Q: What does r²SCAN give for MoCuSi₂ [C2/m]?
A: The ρ_calc is 6.95 g/cm3, the ΔE vs. competing phases is 21 meV per atom, the E_coh is 5.05 eV per atom and the Fermi-level density of states is 0.14 per eV per atom.

Task: estimate the r2SCAN+U result for Cu₂Cd(BO₃)₂ [I4̄2m].
Answer: heat of formation -1.73 eV per atom

Task: estimate the r²SCAN result for TlZn₂AuO₄ [R3̄m].
Answer: rigidity modulus 30 GPa and E 84 GPa

Task: estimate the r²SCAN result for TaFe₃Co₈Ga₄ [P4/mmm].
Answer: heat of formation -0.20 eV per atom